Calculated properties

ordered ZrTiSi0.5Ge0.5 [Imma]
functional: PBEsol
longitudinal speed of sound in a polycrystal: 6.049 km/s
transverse speed of sound in a polycrystal: 3.172 km/s
elastic Debye temperature: 407.7 K